Simulation summary

We ran AMSET (on r2SCAN's bands) on AgZn₂InSe₄ (space group No. 82) (light: sun, lifetime: 1, gap: own, bands: semilocal, shift: 0.58) (remark: with an input set by hand) and found that its μn in the cell is 694.2 cm² V⁻¹ s⁻¹ and its hole drift mobility in the PV cell is 41.6 cm² V⁻¹ s⁻¹.
When CuInSiSe₄ (space group No. 82) (light: 638, lifetime: 1, gap: HSE06, bands: semilocal, shift: -0.3) is calculated with AMSET (on r2SCAN's bands) (remark: with an input set by hand), the μn in the cell is 234.8 cm² V⁻¹ s⁻¹ and the hole drift mobility in the PV cell is 17.9 cm² V⁻¹ s⁻¹.